Q: What does DFT (r2SCAN) give for Zr3AsN3 (space group C2/m, monoclinic)?
A: The shear modulus is 77 GPa and the modulus of elasticity in tension is 199 GPa.

Task: estimate the r2SCAN+rVV10 result for CaZrS3 (space group C2/m, monoclinic).
Answer: ΔEf -2.0 eV per atom

Q: What does DFT (r2SCAN) give for PdPt3As5P3 (space group R3, rhombohedral)?
A: The theoretical density is 9.33 g/cm³, the decomposition energy (negative if stable) is 33 meV atom⁻¹ and the crystal binding energy relative to isolated atoms is 4.38 eV per atom.

Q: What does hybrid DFT (HSE06) give for TlCdB5O10 (space group P21/c, monoclinic)?
A: The calculated bandgap energy is 3.0 eV.

Task: estimate the DFT (r2SCAN) result for Ba12Lu22AgScO48 (space group Pm, monoclinic).
Answer: magnetic moment 0.0 μ_B/atom

Q: What does r2SCAN+U give for MnIn(PO4)2 (space group C2/m, monoclinic)?
A: The ΔEf is -2.3 eV per atom.

Q: What does DFT (r2SCAN) give for MgIrSn (space group F-43m, cubic)?
A: The ΔEf is -0.4 eV per atom.

Task: estimate the DFT (r2SCAN) result for Li2Sc2W3TeO16 (space group P2).
Answer: magnetic moment 0.0 μ_B/atom

Task: estimate the r2SCAN+rVV10 result for Mo5N6 (space group P6322, hexagonal) (no spin).
Answer: V/N 10 Å3/atom

Q: What does DFT (r2SCAN) give for LaNb2O6 (011) (space group Pmma, orthorhombic)?
A: The vacuum work function is 3.9 eV.

Task: estimate the r2SCAN with spin-orbit coupling result for Ga2Te3 (space group Imm2, orthorhombic).
Answer: spin splitting at the top of the valence band with the r2SCAN meta-GGA 0.000 meV, linear spin-splitting coefficient at the valence band maximum (r2SCAN) 0.20 eV Å, relative weight of the Rashba component in the r2SCAN valence-band-edge spin texture 30 %, uniaxial share of the spin texture around the valence band maximum, calculated with r2SCAN 96 % and overall single-axis fraction of the VBM spin texture (r2SCAN) 96 %

Task: estimate the r2SCAN+rVV10 result for LiBiTe2 (space group R-3m).
Answer: magnetic moment 0.0 μ_B/atom

Task: estimate the r2SCAN+rVV10 result for Ni3Bi2S2 (space group I213, cubic).
Answer: compression modulus 81 GPa

Q: What does r2SCAN+rVV10 give for In2AlN3 (space group Cc, monoclinic)?
A: The V/N is 14 Å3/atom.

Q: What does r2SCAN+D4 give for Ag7BiC32N24 (space group Cm, monoclinic)?
A: The magnetic moment is 0.0 μ_B/atom.

Task: estimate the DFT (r2SCAN) result for a neutral vacancy on the selenium sublattice in MgSc2HfSe6 (space group R3, rhombohedral).
Answer: total magnetic moment change ΔM upon vacancy formation 0.49 μB